Computed values

crystal; functional; smallest distance between two Ir atoms [angstrom]
[1-10] symmetric tilt boundary Σ11(332) in FCC Ir; r2SCAN meta-GGA; 2.52